DFT results

According to HSE06+rVV10 on r2SCAN+rVV10 geometries, one K atom on free-standing monolayer h-BN with a single B vacancy (where it lands, in a periodic sheet of 71 atoms) has a top filled electronic level, measured from the vacuum level on the side where the atom sits of -5.43 eV and a lowest unoccupied molecular orbital (LUMO) energy with respect to the vacuum on the atom's side of the sheet of -2.66 eV.
At the HSE06+rVV10 on r2SCAN+rVV10 geometries level, one chromium atom on an unsupported 1H-WSe2 monolayer with a pair of selenium vacancies stacked directly above one another in the two faces (adatom at its adsorption site, supercell with 79 sheet atoms) shows a top filled electronic level, measured from the vacuum level on the side where the atom sits of -4.83 eV and a lowest unoccupied molecular orbital (LUMO) energy with respect to the vacuum on the atom's side of the sheet of -3.71 eV.
According to HSE06+rVV10 on r2SCAN+rVV10 geometries, one Li atom on free-standing monolayer h-BN with a six-atom hole (one ring) whose 6 rim atoms each carry one H (where it lands, in a periodic sheet of 72 atoms) has a top filled electronic level, measured from the vacuum level on the side where the atom sits of -2.93 eV and a lowest unoccupied molecular orbital (LUMO) energy with respect to the vacuum on the atom's side of the sheet of -1.79 eV.
According to r2SCAN+rVV10, one Ru atom on free-standing monolayer 1H-WSe2 with two neighbouring empty Se columns (where it lands, in a periodic sheet of 77 atoms) has a top filled electronic level, measured from the vacuum level on the side where the atom sits of -5.04 eV and a lowest unoccupied molecular orbital (LUMO) energy with respect to the vacuum on the atom's side of the sheet of -4.48 eV.
According to r2SCAN+rVV10, one Co atom on free-standing monolayer GaSe with one Se vacancy in the upper face (where it lands from above, in a periodic sheet of 63 atoms) has a top filled electronic level, measured from the vacuum level on the side where the atom sits of -5.58 eV and a lowest unoccupied molecular orbital (LUMO) energy with respect to the vacuum on the atom's side of the sheet of -3.92 eV.
At the r2SCAN+rVV10 level, one Ag atom on suspended single-layer 1H-WSe2 containing one W vacancy (landing site when arriving from above, periodic 80-atom sheet) shows a top filled electronic level, measured from the vacuum level on the side where the atom sits of -4.92 eV and a lowest unoccupied molecular orbital (LUMO) energy with respect to the vacuum on the atom's side of the sheet of -4.59 eV.
At the r2SCAN+rVV10 level, one Pd atom on free-standing monolayer h-BN with a six-atom hole (one ring) (where it lands, in a periodic sheet of 66 atoms) shows a top filled electronic level, measured from the vacuum level on the side where the atom sits of -5.19 eV and a lowest unoccupied molecular orbital (LUMO) energy with respect to the vacuum on the atom's side of the sheet of -2.87 eV.
According to r2SCAN+rVV10, isolated Ga atom on suspended pristine single-layer h-BN (adatom at its adsorption site, supercell with 72 sheet atoms) has a top filled electronic level, measured from the vacuum level on the side where the atom sits of -3.06 eV and a lowest unoccupied molecular orbital (LUMO) energy with respect to the vacuum on the atom's side of the sheet of -2.39 eV.
According to HSE06+rVV10 on r2SCAN+rVV10 geometries, one Ca atom on unsupported monolayer h-BN with a four-atom pore (one N and its three neighbours missing) (adatom at its adsorption site, supercell with 68 sheet atoms) has a top filled electronic level, measured from the vacuum level on the side where the atom sits of -6.46 eV and a lowest unoccupied molecular orbital (LUMO) energy with respect to the vacuum on the atom's side of the sheet of -5.69 eV.
According to HSE06+rVV10 on r2SCAN+rVV10 geometries, one Pb atom on defect-free freestanding single-layer 1T-SnS2 (adatom at its adsorption site, supercell with 48 sheet atoms) (remark: the spin state depends on the k-mesh) has a top filled electronic level, measured from the vacuum level on the side where the atom sits of -4.97 eV and a lowest unoccupied molecular orbital (LUMO) energy with respect to the vacuum on the atom's side of the sheet of -4.28 eV.
At the r2SCAN+rVV10 level, single Ga atom on freestanding 1H-MoS2 monolayer with one S vacancy in the top S layer (landing site when arriving from above, periodic 80-atom sheet) shows a top filled electronic level, measured from the vacuum level on the side where the atom sits of -5.40 eV and a lowest unoccupied molecular orbital (LUMO) energy with respect to the vacuum on the atom's side of the sheet of -4.86 eV.
According to HSE06+rVV10 on r2SCAN+rVV10 geometries, free-standing h-BN monolayer with one six-membered ring removed, plus one Sb adatom (adatom at its adsorption site, supercell with 66 sheet atoms) has a top filled electronic level, measured from the vacuum level on the side where the atom sits of -5.58 eV and a lowest unoccupied molecular orbital (LUMO) energy with respect to the vacuum on the atom's side of the sheet of -3.55 eV.